Simulation summary

RPBE on rescaled r2SCAN geometries gives an added oxygen atom in amorphous Pd80Si20 (in one cell, at the most stable site, with nearby atoms Si 1.66, Pd 2.29, Pd 2.38, Pd 2.39 Å away, without zero-point energy) (remark: not checked against measurements; a learned potential made the glass) a lowest site solution energy per atom referenced to gaseous O2 in its triplet state of -0.28 eV.
HSE06 predicts that a nearest-neighbor Y_Hf–v_O pair in HfSiO4 (space group I4_1/amd) (in its lowest form at each charge) (remark: not checked against measurements) has a (+/-) transition level above the valence band of 3.67 eV, a d(ET − EV)/dp, +1/-1 level of -11 meV/GPa and a pressure derivative of the (+1/-1) level depth below the conduction-band minimum of 36 meV/GPa.
HSE06 predicts that Ga on Zn's site next to W on In's site in InGaZnO4 (space group P2/m) (with its cations ordered, on the In site with 6 O neighbours at a mean 2.19 Å, net spin 1 μB at charge +3 and 2 μB at charge +2) (remark: the pair isn't bound at some charges) has a (3+/2+) triple donor level above the valence band of 2.35 eV and a (3+/2+) triple donor level below the conduction band of 0.67 eV.
HISS gives an N vacancy near the Si3N4/polar-GaN interfaces (0.8 Å into the GaN from interface 2, the N face, (000-1), of GaN against Si3N4, at a site bonded to 3 Ga + 1 Si) (remark: one site in one model; not converged with the cell's size; the same calculation in HSE06 missed its lab check) a U_eff (q = 0) of -0.96 eV, a U_eff (q = -1) of 1.43 eV and a U_eff (q = -2) of 0.15 eV.
binary-encounter-Bethe (BEB) theory on G0W0 levels//ωB97X-D3(BJ) predicts that gaseous TeHCl (name: chlorohydridotellurium) (remark: not checked against measurements) has a kiz (Maxwellian, Te = 2 eV) of 5e-16 m³/s, a kiz (Maxwellian, Te = 3 eV) of 3.4e-15 m³/s, a kiz (Maxwellian, Te = 5 eV) of 1.8e-14 m³/s and a kiz (Maxwellian, Te = 10 eV) of 8.1e-14 m³/s.
HSE06 gives a nearest-neighbor N_O–Y_Zr pair in ordered Hf0.5Zr0.5O2 (space group Pc) (an ordered alloy, in its lowest form at each charge) (remark: not checked against measurements) an algebraically smallest eigenvalue of Pij, the elastic dipole tensor, in the 0 charge state (positive if the crystal expands) of 4.1 eV, an intermediate eigenvalue of the elastic dipole tensor in charge state 0 (positive for lattice expansion) of 16.1 eV and a largest eigenvalue of the defect force-dipole tensor at charge 0 (positive when the defect expands the lattice) of 21.9 eV.
r2SCAN with HSE06 band edges + a hydrogenic model with r2SCAN's band mass predicts that the Na_i defect in luzonite Ga0.75Al0.25As (an ordered alloy) (remark: a lower state may be missing) has a (+/0) donor level above the valence band of 1.66 eV and a (+/0) donor level below the conduction band of 0.01 eV.
optB86b-vdW on r2SCAN geometries predicts that the Pd_i defect in NiSi2 (space group Fm-3m) (remark: not checked against measurements; it pushes an atom of Ni off its site) has a Pd defect formation energy (reference: elemental bulk Pd) of 1.44 eV.